rutile GeO2 (P42/mnm), Zn on Ge's site, charge +1, spin 3/2, about C2h symmetry, nucleus: Ge with 6 O at 1.82 to 1.93 Å, 1.93 Å from the atom with the most spin, mean of 2 alike / DD-PBE0 on HSE06 geometries (remark: the isotropic part lacks core polarization) / isotropic hyperfine coupling A_iso of the ⁷³Ge nucleus: 4.84 MHz / b(⁷³Ge) (hyperfine tensor with A∥ = a + 2b): -0.09 MHz
zinc-blende Si0.5Ge0.5, Ag_Si, an ordered alloy, charge +1, spin 1, about Cs symmetry, nucleus: Ge with 4 Si at 2.40 Å, 3.84 Å from the atom with the most spin, mean of 2 alike / r2SCAN on HSE06 geometries (remark: the isotropic part lacks core polarization) / isotropic hyperfine coupling A_iso of the ⁷³Ge nucleus: -4.26 MHz / b(⁷³Ge) (hyperfine tensor with A∥ = a + 2b): -1.09 MHz
diamond-cubic Ge (Fd-3m), Co on Ge's site, at the measured lattice, charge -2, spin 3/2, about Td symmetry, nucleus: Ge with 4 Ge at 2.45 to 2.46 Å, 8.01 Å from the atom with the most spin, mean of 12 alike / DD-PBE0 on HSE06 geometries (remark: the isotropic part lacks core polarization) / isotropic hyperfine coupling A_iso of the ⁷³Ge nucleus: -1.86 MHz / b(⁷³Ge) (hyperfine tensor with A∥ = a + 2b): -0.12 MHz